First-principles data

Compound, Space group, System, Functional, Result, expt.
La2Li2KCs3Cl12, #115, -, PBE, density 3.051 g/cm³; mean distance to the nearest neighbour 2.867 Å; lattice constant a 7.632 Å; lattice constant c 10.79 Å; mean distance from Cs to its 12 nearest neighbours 3.826 Å; mean distance from K to its 12 nearest neighbours 3.787 Å, -
LiCl (lithium chloride), #71, "point defect Zn_Li, +1.5% (110) epitaxial strain, dopant fraction 1/27", r²SCAN+rVV10, net spin moment of the cell 1 μB; largest spin moment on one atom 0.402 μB, -
WGeSi, #107, -, SevenNet-0 (machine-learned potential), energy of formation -0.2 eV per atom, -
W2C, P-31m, -, PBE, lattice constant a 5.248 Å; lattice constant c 4.777 Å, "a = 5.185, c = 4.723 Å (ε-Fe2N type, powder, sintered at 1920 K, composition about WC0.43-0.45, neutron diffraction)"